First-principles data

intermetallic Cu$_{6}$PtNi (space group P-6m2) was studied in PBEsol, where its density of states within about 0.4 eV of the Fermi energy equals 0.583 states/eV per atom.
Within r²SCAN+D3(BJ), calcium at the scandium position (CaSc) in intermetallic Y$_{3}$ScCu$_{4}$ (space group Im-3m) (sublattice concentration 1/4) is found to have a density of states within about 0.4 eV of the Fermi energy of 0.637 states/eV per atom.